Simulation summary

| crystal | system | theory | remark | solution energy (taking up wurtzite ZnO and giving off monoclinic ZrO2) [eV per Zn] |
|---|---|---|---|---|
| vacuum-separated ZrO2 (001) slab containing 6 cation planes and constructed from the non-centrosymmetric orthorhombic structure (space group Pca2_1) | polar axis c, 1×2 cell, with 2 × (OH⁻ added on the positive face and H⁺ added on the negative face), doped with 1 Zn for Zr and 1 O vacancy per 53 Å² cell, dopants in the outermost cation layer at the polarization's negative face | PBEsol on r2SCAN+rVV10 geometries | not checked against measurements | -0.128 |